Relaxed structures from a DFT study of ZrCp2Cl2 adsorbed on Al-terminated D023-ZrAl3(110)

They can include metastable forms and reference structures, such as a clean host or a free molecule. Learned potentials proposed many of the starting structures, and made any amorphous part.

A slab (Al110C10Cl2H10Zr31, net moment 0.3 μB), relaxed in rev-vdW-DF2 with the first 80 atoms held:
163
Lattice="16.5987 0 0 -7.5872 14.7631 0 0 0 30" pbc="T T F"
Al 8.299 0 6
Al 15.389 0.738 6
Al 5.881 1.476 6
Al 12.971 2.215 6
Al 3.462 2.953 6
Al 10.552 3.691 6
Al 1.044 4.429 6
Al 8.134 5.167 6
Al -1.375 5.905 6
Al 5.715 6.643 6
Al -3.794 7.382 6
Al 3.296 8.12 6
Al 10.386 8.858 6
Al 0.878 9.596 6
Al 7.968 10.334 6
Al -1.541 11.072 6
Al 5.549 11.81 6
Al -3.959 12.549 6
Al 3.131 13.287 6
Al -6.378 14.025 6
Al 3.546 0.37 7.417
Zr 10.692 1.2 7.417
Zr 1.07 1.753 7.417
Al 8.216 2.583 7.417
Al -1.292 3.323 7.417
Zr 5.854 4.153 7.417
Zr 12.831 4.705 7.417
Al 3.379 5.535 7.417
Al 10.47 6.275 7.417
Zr 1.017 7.105 7.417
Zr 7.994 7.658 7.417
Al -1.458 8.488 7.417
Al 5.633 9.228 7.417
Zr -3.82 10.058 7.417
Zr 3.157 10.611 7.417
Al 10.303 11.441 7.417
Al 0.796 12.181 7.417
Zr 7.942 13.011 7.417
Zr -1.68 13.563 7.417
Al 5.466 14.393 7.417
Al 8.299 0 8.834
Al 15.389 0.738 8.834
Al 5.881 1.476 8.834
Al 12.971 2.215 8.834
Al 3.462 2.953 8.834
Al 10.552 3.691 8.834
Al 1.044 4.429 8.834
Al 8.134 5.167 8.834
Al -1.375 5.905 8.834
Al 5.715 6.643 8.834
Al -3.794 7.382 8.834
Al 3.296 8.12 8.834
Al 10.386 8.858 8.834
Al 0.878 9.596 8.834
Al 7.968 10.334 8.834
Al -1.541 11.072 8.834
Al 5.549 11.81 8.834
Al -3.959 12.549 8.834
Al 3.131 13.287 8.834
Al -6.378 14.025 8.834
Zr 3.488 0.276 10.25
Al 10.634 1.106 10.25
Al 1.127 1.846 10.25
Zr 8.273 2.676 10.25
Zr -1.349 3.229 10.25
Al 5.797 4.059 10.25
Al 12.889 4.799 10.25
Zr 3.436 5.629 10.25
Zr 10.413 6.182 10.25
Al 0.96 7.012 10.25
Al 8.051 7.752 10.25
Zr -1.401 8.582 10.25
Zr 5.576 9.134 10.25
Al -3.877 9.964 10.25
Al 3.214 10.704 10.25
Zr 10.36 11.534 10.25
Zr 0.738 12.087 10.25
Al 7.885 12.917 10.25
Al -1.623 13.657 10.25
Zr 5.523 14.487 10.25
Al 8.299 -0.001 11.584
Al 5.88 1.474 11.582
Al 3.462 2.953 11.579
Al 1.046 4.433 11.582
Al -1.375 5.904 11.578
Al -3.794 7.381 11.579
Al 10.388 8.862 11.583
Al 7.968 10.334 11.579
Al 5.547 11.809 11.582
Al 3.13 13.286 11.585
Al 15.389 0.738 11.693
Al 12.985 2.205 11.707
Al 10.538 3.698 11.705
Al 8.133 5.167 11.694
Al 5.691 6.659 11.72
Al 3.31 8.113 11.721
Al 0.861 9.608 11.722
Al -1.523 11.063 11.722
Al -3.972 12.558 11.721
Al -6.353 14.011 11.72
Zr 10.691 1.196 13.047
Zr 1.088 1.766 13.044
Zr 5.834 4.142 13.042
Zr 7.998 7.68 13.045
Zr 7.941 12.988 13.043
Zr 12.826 4.7 13.067
Zr 1.009 7.097 13.051
Zr -3.824 10.047 13.052
Zr 3.163 10.624 13.055
Zr -1.67 13.575 13.054
Al 3.505 0.295 13.405
Al 8.274 2.681 13.402
Al -1.358 3.217 13.442
Al 3.419 5.613 13.404
Al -1.409 8.569 13.41
Al 5.585 9.157 13.405
Al 10.354 11.513 13.404
Al 0.752 12.11 13.411
Al 5.529 14.495 13.418
Al 10.404 6.168 13.452
Al 8.308 0.015 14.232
Al 5.888 1.48 14.23
Al 3.462 2.954 14.231
Al 1.034 4.429 14.229
Al -1.378 5.901 14.213
Al 12.802 7.376 14.217
Al 10.391 8.85 14.229
Al 7.97 10.335 14.232
Al 5.549 11.819 14.23
Al 3.14 13.301 14.232
Al 15.435 0.707 14.482
Al 8.084 5.189 14.483
Al 12.963 2.214 14.612
Al 10.545 3.672 14.606
Al 5.693 6.657 14.552
Al 3.306 8.115 14.555
Al 0.866 9.607 14.557
Al -1.526 11.067 14.557
Al -3.968 12.555 14.555
Al -6.356 14.012 14.552
H 14.041 4.759 16.784
H 11.667 5.982 16.903
Cl 13.182 1.829 17.02
Cl 9.994 3.451 16.986
C 13.507 5.01 17.699
C 12.252 5.654 17.761
H 10.4 0.535 18.608
Zr 11.9 3.303 18.646
C 13.915 4.699 19.027
C 11.863 5.744 19.126
H -1.753 4.211 19.311
C 10.774 1.197 19.386
H 10.947 6.197 19.5
H 12.868 0.466 19.695
H 9.034 2.557 19.767
C 12.905 5.173 19.91
C 12.077 1.165 19.954
C 10.058 2.268 19.99
C 12.176 2.227 20.885
C 10.925 2.91 20.909
H 12.929 5.12 20.995
H 13.051 2.473 21.481
H 10.676 3.768 21.528

A slab (Al110C10Cl2H10Zr31, net moment 0.4 μB), relaxed in rev-vdW-DF2 with the first 80 atoms held:
163
Lattice="16.5987 0 0 -7.5872 14.7631 0 0 0 30" pbc="T T F"
Al 8.299 0 6
Al 15.389 0.738 6
Al 5.881 1.476 6
Al 12.971 2.215 6
Al 3.462 2.953 6
Al 10.552 3.691 6
Al 1.044 4.429 6
Al 8.134 5.167 6
Al -1.375 5.905 6
Al 5.715 6.643 6
Al -3.794 7.382 6
Al 3.296 8.12 6
Al 10.386 8.858 6
Al 0.878 9.596 6
Al 7.968 10.334 6
Al -1.541 11.072 6
Al 5.549 11.81 6
Al -3.959 12.549 6
Al 3.131 13.287 6
Al -6.378 14.025 6
Al 3.546 0.37 7.417
Zr 10.692 1.2 7.417
Zr 1.07 1.753 7.417
Al 8.216 2.583 7.417
Al -1.292 3.323 7.417
Zr 5.854 4.153 7.417
Zr 12.831 4.705 7.417
Al 3.379 5.535 7.417
Al 10.47 6.275 7.417
Zr 1.017 7.105 7.417
Zr 7.994 7.658 7.417
Al -1.458 8.488 7.417
Al 5.633 9.228 7.417
Zr -3.82 10.058 7.417
Zr 3.157 10.611 7.417
Al 10.303 11.441 7.417
Al 0.796 12.181 7.417
Zr 7.942 13.011 7.417
Zr -1.68 13.563 7.417
Al 5.466 14.393 7.417
Al 8.299 0 8.834
Al 15.389 0.738 8.834
Al 5.881 1.476 8.834
Al 12.971 2.215 8.834
Al 3.462 2.953 8.834
Al 10.552 3.691 8.834
Al 1.044 4.429 8.834
Al 8.134 5.167 8.834
Al -1.375 5.905 8.834
Al 5.715 6.643 8.834
Al -3.794 7.382 8.834
Al 3.296 8.12 8.834
Al 10.386 8.858 8.834
Al 0.878 9.596 8.834
Al 7.968 10.334 8.834
Al -1.541 11.072 8.834
Al 5.549 11.81 8.834
Al -3.959 12.549 8.834
Al 3.131 13.287 8.834
Al -6.378 14.025 8.834
Zr 3.488 0.276 10.25
Al 10.634 1.106 10.25
Al 1.127 1.846 10.25
Zr 8.273 2.676 10.25
Zr -1.349 3.229 10.25
Al 5.797 4.059 10.25
Al 12.889 4.799 10.25
Zr 3.436 5.629 10.25
Zr 10.413 6.182 10.25
Al 0.96 7.012 10.25
Al 8.051 7.752 10.25
Zr -1.401 8.582 10.25
Zr 5.576 9.134 10.25
Al -3.877 9.964 10.25
Al 3.214 10.704 10.25
Zr 10.36 11.534 10.25
Zr 0.738 12.087 10.25
Al 7.885 12.917 10.25
Al -1.623 13.657 10.25
Zr 5.523 14.487 10.25
Al 8.299 0 11.582
Al 5.882 1.476 11.584
Al 3.464 2.949 11.575
Al 1.04 4.429 11.579
Al -1.376 5.906 11.584
Al -3.793 7.381 11.582
Al 10.389 8.858 11.582
Al 7.97 10.335 11.584
Al 5.548 11.813 11.584
Al 3.129 13.288 11.582
Al 15.373 0.746 11.722
Al 12.989 2.203 11.722
Al 10.539 3.699 11.721
Al 8.151 5.154 11.711
Al 5.705 6.651 11.708
Al 3.308 8.114 11.709
Al 0.859 9.606 11.711
Al -1.527 11.064 11.721
Al -3.978 12.559 11.722
Al -6.364 14.014 11.722
Zr 8.004 7.659 13.041
Zr 3.153 10.618 13.045
Zr 10.688 1.184 13.051
Zr 1.077 1.763 13.05
Zr 5.855 4.151 13.055
Zr 12.844 4.714 13.051
Zr 1.015 7.104 13.054
Zr -3.832 10.047 13.051
Zr 7.933 12.996 13.055
Zr -1.678 13.579 13.051
Al 3.496 0.292 13.41
Al 8.266 2.653 13.39
Al -1.336 3.245 13.409
Al 10.43 6.194 13.396
Al -1.419 8.564 13.39
Al 10.345 11.513 13.41
Al 0.741 12.108 13.396
Al 5.511 14.464 13.41
Al 3.465 5.676 13.514
Al 5.561 9.11 13.451
Al 8.298 0 14.232
Al 5.879 1.487 14.232
Al 3.459 2.962 14.209
Al 1.056 4.433 14.216
Al -1.365 5.908 14.232
Al -3.793 7.38 14.232
Al 10.378 8.851 14.229
Al 7.957 10.321 14.231
Al 5.543 11.795 14.231
Al 3.128 13.276 14.23
Al 10.551 3.69 14.547
Al 8.169 5.14 14.522
Al 0.837 9.616 14.522
Al -1.541 11.071 14.547
Al 15.376 0.743 14.556
Al 12.983 2.205 14.556
Al 5.781 6.637 14.642
Al 3.258 8.167 14.646
Al -3.973 12.555 14.556
Al -6.368 14.015 14.556
H 4.149 4.507 16.694
Cl 6.163 6.799 17.047
H 1.805 5.769 17.073
Cl 3.145 8.483 17.063
C 3.698 4.742 17.657
C 2.466 5.404 17.858
Zr 4.277 6.948 18.735
H 5.617 9.797 18.782
C 4.276 4.477 18.933
H 5.219 3.964 19.111
C 2.271 5.568 19.257
C 5.328 9.069 19.537
H 1.411 6.034 19.731
H 7.168 7.811 19.742
C 3.382 4.972 19.921
C 6.143 8.019 20.038
H 3.209 9.641 19.998
C 4.055 8.98 20.17
H 3.517 4.899 20.997
C 5.373 7.269 20.961
C 4.083 7.866 21.046
H 5.713 6.395 21.512
H 3.262 7.529 21.674

A slab (Al110C10Cl2H10Zr31), relaxed in rev-vdW-DF2 with the first 80 atoms held:
163
Lattice="16.5987 0 0 -7.5872 14.7631 0 0 0 30" pbc="T T F"
Al 8.299 0 6
Al 15.389 0.738 6
Al 5.881 1.476 6
Al 12.971 2.215 6
Al 3.462 2.953 6
Al 10.552 3.691 6
Al 1.044 4.429 6
Al 8.134 5.167 6
Al -1.375 5.905 6
Al 5.715 6.643 6
Al -3.794 7.382 6
Al 3.296 8.12 6
Al 10.386 8.858 6
Al 0.878 9.596 6
Al 7.968 10.334 6
Al -1.541 11.072 6
Al 5.549 11.81 6
Al -3.959 12.549 6
Al 3.131 13.287 6
Al -6.378 14.025 6
Al 3.546 0.37 7.417
Zr 10.692 1.2 7.417
Zr 1.07 1.753 7.417
Al 8.216 2.583 7.417
Al -1.292 3.323 7.417
Zr 5.854 4.153 7.417
Zr 12.831 4.705 7.417
Al 3.379 5.535 7.417
Al 10.47 6.275 7.417
Zr 1.017 7.105 7.417
Zr 7.994 7.658 7.417
Al -1.458 8.488 7.417
Al 5.633 9.228 7.417
Zr -3.82 10.058 7.417
Zr 3.157 10.611 7.417
Al 10.303 11.441 7.417
Al 0.796 12.181 7.417
Zr 7.942 13.011 7.417
Zr -1.68 13.563 7.417
Al 5.466 14.393 7.417
Al 8.299 0 8.834
Al 15.389 0.738 8.834
Al 5.881 1.476 8.834
Al 12.971 2.215 8.834
Al 3.462 2.953 8.834
Al 10.552 3.691 8.834
Al 1.044 4.429 8.834
Al 8.134 5.167 8.834
Al -1.375 5.905 8.834
Al 5.715 6.643 8.834
Al -3.794 7.382 8.834
Al 3.296 8.12 8.834
Al 10.386 8.858 8.834
Al 0.878 9.596 8.834
Al 7.968 10.334 8.834
Al -1.541 11.072 8.834
Al 5.549 11.81 8.834
Al -3.959 12.549 8.834
Al 3.131 13.287 8.834
Al -6.378 14.025 8.834
Zr 3.488 0.276 10.25
Al 10.634 1.106 10.25
Al 1.127 1.846 10.25
Zr 8.273 2.676 10.25
Zr -1.349 3.229 10.25
Al 5.797 4.059 10.25
Al 12.889 4.799 10.25
Zr 3.436 5.629 10.25
Zr 10.413 6.182 10.25
Al 0.96 7.012 10.25
Al 8.051 7.752 10.25
Zr -1.401 8.582 10.25
Zr 5.576 9.134 10.25
Al -3.877 9.964 10.25
Al 3.214 10.704 10.25
Zr 10.36 11.534 10.25
Zr 0.738 12.087 10.25
Al 7.885 12.917 10.25
Al -1.623 13.657 10.25
Zr 5.523 14.487 10.25
Al 8.298 0.001 11.581
Al 5.882 1.476 11.584
Al 3.464 2.952 11.581
Al 1.046 4.432 11.582
Al -1.376 5.907 11.585
Al -3.795 7.383 11.581
Al 10.387 8.857 11.584
Al 7.969 10.333 11.581
Al 5.548 11.806 11.582
Al 3.13 13.287 11.581
Al 15.385 0.741 11.702
Al 12.986 2.206 11.71
Al 10.538 3.7 11.71
Al 8.149 5.157 11.722
Al 5.697 6.654 11.722
Al 3.312 8.11 11.721
Al 0.862 9.605 11.721
Al -1.524 11.062 11.722
Al -3.974 12.558 11.721
Al -6.357 14.012 11.72
Zr 1.083 1.766 13.046
Zr 12.834 4.714 13.047
Zr 7.935 12.994 13.047
Zr 10.688 1.194 13.051
Zr 5.845 4.142 13.052
Zr 1.01 7.096 13.053
Zr 7.998 7.671 13.051
Zr -3.826 10.048 13.052
Zr 3.162 10.62 13.052
Zr -1.674 13.573 13.052
Al 3.501 0.292 13.405
Al 8.258 2.657 13.384
Al 3.424 5.612 13.409
Al 10.422 6.205 13.388
Al -1.412 8.566 13.407
Al 5.585 9.152 13.408
Al 10.351 11.517 13.405
Al 0.747 12.102 13.408
Al -1.361 3.221 13.451
Al 5.526 14.505 13.46
Al 8.302 0 14.228
Al 5.882 1.476 14.235
Al 3.462 2.953 14.232
Al 1.037 4.428 14.229
Al -1.377 5.899 14.232
Al -3.793 7.38 14.228
Al 10.387 8.857 14.235
Al 7.968 10.335 14.232
Al 5.547 11.817 14.228
Al 3.136 13.286 14.223
Al 15.425 0.719 14.508
Al 10.529 3.706 14.501
Al 8.14 5.163 14.544
Al 12.943 2.24 14.642
Al 5.704 6.65 14.557
Al 3.308 8.113 14.556
Al 0.864 9.604 14.556
Al -1.531 11.066 14.558
Al -3.968 12.554 14.555
Al -6.359 14.014 14.552
H 12.439 5.106 16.703
H 10.682 0.658 16.754
H 9.019 2.762 16.901
Cl 13.239 2.157 17.109
H 9.862 5.222 17.438
C 10.267 1.069 17.673
C 9.406 2.195 17.749
C 12.072 5.125 17.73
C 10.711 5.168 18.117
Zr 11.546 2.918 18.846
H 13.951 4.994 18.942
C 12.867 5.073 18.907
C 10.517 0.614 18.99
C 9.108 2.423 19.123
H 3.587 14.558 19.271
H 8.447 3.193 19.511
C 10.663 5.147 19.543
C 9.793 1.445 19.887
C 11.997 5.111 20.024
H 9.766 5.2 20.156
Cl 12.831 2.152 20.741
H 9.792 1.361 20.971
H 12.297 5.067 21.067

A slab (Al110C10Cl2H10Zr31, net moment 0.4 μB), relaxed in rev-vdW-DF2 with the first 80 atoms held:
163
Lattice="16.5987 0 0 -7.5872 14.7631 0 0 0 30" pbc="T T F"
Al 8.299 0 6
Al 15.389 0.738 6
Al 5.881 1.476 6
Al 12.971 2.215 6
Al 3.462 2.953 6
Al 10.552 3.691 6
Al 1.044 4.429 6
Al 8.134 5.167 6
Al -1.375 5.905 6
Al 5.715 6.643 6
Al -3.794 7.382 6
Al 3.296 8.12 6
Al 10.386 8.858 6
Al 0.878 9.596 6
Al 7.968 10.334 6
Al -1.541 11.072 6
Al 5.549 11.81 6
Al -3.959 12.549 6
Al 3.131 13.287 6
Al -6.378 14.025 6
Al 3.546 0.37 7.417
Zr 10.692 1.2 7.417
Zr 1.07 1.753 7.417
Al 8.216 2.583 7.417
Al -1.292 3.323 7.417
Zr 5.854 4.153 7.417
Zr 12.831 4.705 7.417
Al 3.379 5.535 7.417
Al 10.47 6.275 7.417
Zr 1.017 7.105 7.417
Zr 7.994 7.658 7.417
Al -1.458 8.488 7.417
Al 5.633 9.228 7.417
Zr -3.82 10.058 7.417
Zr 3.157 10.611 7.417
Al 10.303 11.441 7.417
Al 0.796 12.181 7.417
Zr 7.942 13.011 7.417
Zr -1.68 13.563 7.417
Al 5.466 14.393 7.417
Al 8.299 0 8.834
Al 15.389 0.738 8.834
Al 5.881 1.476 8.834
Al 12.971 2.215 8.834
Al 3.462 2.953 8.834
Al 10.552 3.691 8.834
Al 1.044 4.429 8.834
Al 8.134 5.167 8.834
Al -1.375 5.905 8.834
Al 5.715 6.643 8.834
Al -3.794 7.382 8.834
Al 3.296 8.12 8.834
Al 10.386 8.858 8.834
Al 0.878 9.596 8.834
Al 7.968 10.334 8.834
Al -1.541 11.072 8.834
Al 5.549 11.81 8.834
Al -3.959 12.549 8.834
Al 3.131 13.287 8.834
Al -6.378 14.025 8.834
Zr 3.488 0.276 10.25
Al 10.634 1.106 10.25
Al 1.127 1.846 10.25
Zr 8.273 2.676 10.25
Zr -1.349 3.229 10.25
Al 5.797 4.059 10.25
Al 12.889 4.799 10.25
Zr 3.436 5.629 10.25
Zr 10.413 6.182 10.25
Al 0.96 7.012 10.25
Al 8.051 7.752 10.25
Zr -1.401 8.582 10.25
Zr 5.576 9.134 10.25
Al -3.877 9.964 10.25
Al 3.214 10.704 10.25
Zr 10.36 11.534 10.25
Zr 0.738 12.087 10.25
Al 7.885 12.917 10.25
Al -1.623 13.657 10.25
Zr 5.523 14.487 10.25
Al 8.3 0.002 11.583
Al 5.88 1.478 11.582
Al 3.462 2.952 11.582
Al 1.046 4.428 11.584
Al -1.373 5.901 11.578
Al 12.801 7.381 11.576
Al 10.386 8.859 11.584
Al 7.97 10.334 11.582
Al 5.552 11.809 11.582
Al 3.134 13.287 11.584
Al 15.37 0.749 11.722
Al 12.985 2.204 11.722
Al 10.536 3.699 11.722
Al 8.152 5.155 11.722
Al 5.701 6.652 11.721
Al 3.313 8.107 11.711
Al 0.867 9.604 11.709
Al -1.53 11.068 11.708
Al -3.979 12.558 11.711
Al -6.365 14.017 11.721
Zr 3.165 10.61 13.045
Zr -1.684 13.573 13.04
Zr 10.683 1.186 13.055
Zr 1.072 1.769 13.051
Zr 5.85 4.137 13.051
Zr 12.838 4.716 13.05
Zr 1.017 7.102 13.052
Zr 8.007 7.667 13.051
Zr -3.821 10.058 13.055
Zr 7.929 13 13.051
Al 3.491 0.298 13.397
Al 8.261 2.654 13.41
Al -1.341 3.247 13.41
Al 3.428 5.605 13.39
Al 10.424 6.197 13.409
Al 5.593 9.147 13.396
Al 10.342 11.517 13.39
Al 5.508 14.466 13.409
Al -1.372 8.629 13.518
Al 0.723 12.062 13.452
Al 5.878 1.465 14.229
Al 3.46 2.953 14.232
Al 1.041 4.44 14.232
Al -1.377 5.917 14.214
Al -3.783 7.384 14.211
Al 10.397 8.862 14.232
Al 7.968 10.333 14.232
Al 5.54 11.803 14.23
Al 3.119 13.274 14.231
Al 0.705 14.747 14.23
Al 5.713 6.643 14.546
Al 3.331 8.093 14.521
Al -4 12.568 14.522
Al -6.378 14.024 14.546
Al 15.375 0.745 14.555
Al 12.981 2.205 14.555
Al 10.539 3.696 14.555
Al 8.145 5.158 14.556
Al 0.937 9.583 14.645
Al -1.577 11.129 14.642
H -2.898 8.813 16.794
H -0.688 7.291 16.941
Cl -1.601 11.557 17.047
Cl 1.257 9.615 17.059
C -2.414 8.478 17.711
C -1.254 7.676 17.788
Zr -0.622 9.94 18.735
H 1.139 12.546 18.765
C -2.814 8.816 19.036
C -0.917 7.51 19.161
H -3.682 9.414 19.307
H -0.079 6.933 19.547
C 0.702 11.902 19.525
C -1.898 8.197 19.932
H 2.307 10.375 19.864
H -1.314 12.82 19.858
C 1.315 10.753 20.1
C -0.593 12.043 20.097
H -1.945 8.231 21.018
C 0.393 10.174 21.007
C -0.787 10.973 21.005
H 0.561 9.28 21.602
H -1.681 10.795 21.6
